First-principles data

When Fe3CoSi4 (P3) (double counting: fixed, bands: r2scan, kelvin: 600) is calculated with r²SCAN+DMFT at 600 K with a fixed double counting, the resistivity change with the assumed scattering rate scaled by 0.1 is 27 % and the paramagnetic DMFT electronic thermal conductivity at 600 K is 3.6 W/(m·K).
We ran DFT (r2SCAN) on LaFe3IrSb12 (R-3) and found that its volume is 22.8 Å3/atom.
When Pb3Se2S (P63/mmc) is calculated with r²SCAN+rVV10, the G-modulus is 27 GPa and the Young's modulus E is 71 GPa.
We ran r²SCAN+rVV10 on Sb4TeSe5 (P21) and found that its crystal density is 5.67 g cm⁻³, its formation energy with respect to competing phases is 27 meV per atom and its energy of cohesion is 2.96 eV atom⁻¹.
We ran r²SCAN+U on CaCr3O4 (Pm-3n) and found that its crystal density is 4.73 g cm⁻³ and its formation energy with respect to competing phases is 109 meV per atom.
Experiment gives V2O5 (Pmmn) a thermal conductivity of 4.4 W/(m K) (298 K). When beta-vanadium pentoxide (temperature: 300) is calculated with r²SCAN+U+rVV10, the r2SCAN+U Boltzmann-transport lattice thermal conductivity κl along the highest-κ direction at 300 K is 11.91 W/(m·K), the κl,avg (300 K, isotopically pure, BTE, r²SCAN+U) is 6.87 W/(m·K), the r2SCAN+U BTE 4ph share of heat-carrying phonon scattering at T = 300 K is 7.3 %, the r2SCAN+U BTE phonon MFP at 50% thermal conductivity accumulation at 300 K is 19.6 nm, the κph,a (300 K, r2SCAN+U BTE) is 2.02 W/(m·K) and the b-axis κL at 300 K from the phonon BTE with r2SCAN+U is 11.91 W/(m·K).
When TmTh2Pt2AgSn3 (P3m1) is calculated with HSEsol (remark: 4f levels left out), the calculated E_gap is 0.56 eV.
When BaPt3Zn2 (11-21) (P6/mmm) is calculated with DFT (r2SCAN), the specific surface energy is 1.16 J m-2.
We ran PBEsol, for the best-conducting or the mean polarisation on TaNb2N4 (I4/mmm) (wavelength: 633, thickness: 10) (remark: above a zero of ε1 at 2.30 eV that is too damped to count) and found that its first plasmon energy Ep (best-conducting or mean polarisation) is 14.90 eV.
We ran r²SCAN, with independent particles on TiW3P4 (P-6m2) and found that its 365 nm k value of the film is 2.12 and its optical constant n of the film at a wavelength of 365 nm is 3.27.
When La3NiSe4 (I-42d) is calculated with r²SCAN, with independent particles, the 248 nm k value of the film is 1.74 and the optical constant n of the film at a wavelength of 248 nm is 2.73.
We ran DFT (PBEsol) on CsInSi7Te12 (P1) and found that its calculated E_gap is 1.68 eV.
We ran DFT (r2SCAN) on Ti3V2Sn3 (P63/mcm) and found that its majority-minus-minority spin polarisation of the current is 0.00 %, its ωp,min over all directions is 1.19 eV, its maximum plasma frequency over all directions is 2.28 eV, its ρλ figure of merit is 39.0 10⁻¹⁶ Ω m², its product of bulk resistivity and mean free path along the most favourable axis is 21.4 10⁻¹⁶ Ω m² and its ρλ along the worst axis is 66.1 10⁻¹⁶ Ω m².
When Mg6In2N (001) (P4/mmm) is calculated with DFT (r2SCAN), the specific surface energy is 0.85 J m-2.
When BaAuF (P4/nmm) is calculated with DFT (r2SCAN), the formation energy per atom is -2.39 eV atom⁻¹.
When SrLaTiO4 (I4mm) is calculated with SCAN, the largest atomic magnetic moment is 0.53 Bohr magnetons, the Js is 0.00 T, the absolute value of the spin polarization at EF is 0.00 % and the energy change from FM to the most stable non-FM ordering is -8 meV per magnetic atom.
We ran DFT (r2SCAN) on Ti3O5 (Cmcm) and found that its G-modulus is 68 GPa and its Young's modulus E is 183 GPa.
We ran DFT (r2SCAN) on Nb6IrSi (Pm-3) and found that its volume is 16.8 Å3/atom.
We ran r²SCAN+rVV10 on HgCd3S4 (P-43m) and found that its volume is 25.2 Å3/atom.
We ran DFT (r2SCAN) on RhSnSbO6 (110) (P42nm) and found that its specific surface energy is 1.39 J m-2.
We ran DFT (r2SCAN) on gadolinium diboride (P6/mmm) and found that its volume is 12.4 Å3/atom.
When Co5Pt4 (I4/mmm) is calculated with r²SCAN+DMFT at 600 K with a fixed double counting, paramagnetic, with an assumed rate for phonons, the DMFT-calculated specific electrical resistance at 600 K is 29 μΩ cm.
We ran r²SCAN with the coupling to phonons on CaY3C6 (R3c) (spin-orbit: if heavy) and found that its γ (r2SCAN, with SOC correction if any) is 28.03 mJ/(mol K²).
When SrGe2As2 (P42mc) (temperature: 300) is calculated with DFT (r2SCAN), the lattice thermal conductivity along the c axis at 300 K (BTE, r2SCAN) is 1.01 W/(m·K).